an O vacancy holding one H in amorphous In-Ti oxide (In:Ti = 5:1)
functional: HISS
remark: a learned potential made the glass; not checked against measurements
site-to-site variation (standard deviation) of the reaction energy per H, vacancy (q = 0) filled from H$_{2}$ gas to give the filled vacancy (q = +1), Fermi level at CBM: 0.44 eV
site-to-site variation (standard deviation) of the reaction energy per H, vacancy (q = +2) filled from H$_{2}$ gas to give the filled vacancy (q = +1), Fermi level at CBM: 0.55 eV

an O vacancy holding one H in amorphous In-Ga-Zn oxide (In:Ga:Zn = 4:1:1)
functional: HISS
remark: a learned potential made the glass; not checked against measurements
site-to-site variation (standard deviation) of the reaction energy per H, vacancy (q = 0) filled from H$_{2}$ gas to give the filled vacancy (q = +1), Fermi level at CBM: 0.19 eV